DFT results

GGA-PBEsol run on CdPbTeO6 (space group P312) finished: modulus of rigidity (Hill average) = 38.35 GPa, Young's modulus (Voigt–Reuss–Hill average) = 103.0 GPa, elastic stiffness coefficient c11 = 220.9 GPa, elastic stiffness coefficient c12 = 128.1 GPa, elastic stiffness coefficient c13 = 64.09 GPa